First-principles data

1. 4H-SiC, vacancy–O defect pair (V_Si–O_i), 4H polytype, charge -1, spin 1/2, on the hexagonal site of Si, about Cs symmetry, nucleus: C with 4 Si at 1.87 to 1.89 Å, 2.87 Å from the atom with the most spin, mean of 2 alike: DD-PBE0 on HSE06 geometries isotropic ¹³C hyperfine coupling a 19.1 MHz, axial ¹³C hyperfine coupling b (A∥ = a + 2b) 3.31 MHz, net spin on the atom (in its Voronoi cell) 0.033 electrons
2. C [Fd-3m], interstitial H, charge 0, spin 1/2, about D3d symmetry, nucleus: C with 4 C at 1.52 to 1.54 Å, 3.68 Å from the atom with the most spin, mean of 6 alike: PBEsol on HSE06 geometries isotropic ¹³C hyperfine coupling a 9.33 MHz, axial ¹³C hyperfine coupling b (A∥ = a + 2b) 0.84 MHz, net spin on the atom (in its Voronoi cell) 0.007 electrons